First-principles data

formula & space group & system & theory & surface energy γ [J/m2] \\
\hline
Th4Ru7Sb6 & Im-3m & (100) surface & r2SCAN+rVV10 & 1.8 \\
MnAs2O6 & P-31m & (21-31) slab & r2SCAN+U & 1.2 \\
Ca15SrGe16N32 & I-4 & (101) slab & r²SCAN & 1.6 \\
KGeAs & P63mc & (21-30) surface & r²SCAN & 0.5 \\